Cd2K2S4Sr (C2/m) | r²SCAN+rVV10 | quadrupole coupling size (Sr) 59.6 MHz | highest NQR line (Sr) 9.92 MHz | field gradient Vzz (Cd) -7.81 ×10²¹ V/m² | field gradient's asymmetry (Cd) 0.53
Al2MgNi2 (P4/mbm) | DFT-r2SCAN | quadrupole coupling size (Ni) 8.39 MHz | highest NQR line (Ni) 4.38 MHz | field gradient Vzz (Al) 1.48 ×10²¹ V/m² | field gradient's asymmetry (Al) 0.46 | quadrupole coupling size (Al) 5.23 MHz | highest NQR line (Al) 1.51 MHz
SrInGe (C2/m) | DFT-r2SCAN | quadrupole coupling size (In) 107 MHz | highest NQR line (In) 16.9 MHz | field gradient Vzz (Ge) 4.53 ×10²¹ V/m² | field gradient's asymmetry (Ge) 0.47 | quadrupole coupling size (Ge) 21.5 MHz | highest NQR line (Ge) 3.51 MHz
CGaScTi2 (P4/mmm) | DFT-r2SCAN | quadrupole coupling size (Ti) 84.4 MHz | highest NQR line (Ti) 18.0 MHz | field gradient Vzz (Ga) 1.45 ×10²¹ V/m² | field gradient's asymmetry (Ga) 0.00 | quadrupole coupling size (Ga) 6.01 MHz | highest NQR line (Ga) 3.01 MHz